{"formula": "löllingite-type RuAs2", "case": "(100)-oriented surface, t_film = 13.6 Å", "xc": "PET-MAD-S 1.6 (machine-learned potential)", "specific surface energy [J/m²]": 2.10}
{"formula": "ordered Hf0.5Ti0.5O2", "sg": "P-42_1m, no. 113", "case": "(100)-oriented surface, t_film = 9.3 Å", "xc": "LDA", "specific surface energy [J/m²]": 1.31}